DFT results

Sr3LaPt8 (space group Cm, monoclinic), neutral missing platinum atom (V_Pt) (site 1 of 4), relative to the pure elements, supercell of 36 atoms / PET-OMAD-S (machine-learned potential) / defect formation energy: 2.1 eV
FeSeS (space group P21/c, monoclinic) / HSE06 / calculated widest gap near the Fermi level: 2.234 eV / calculated gap between filled and empty levels: 2.234 eV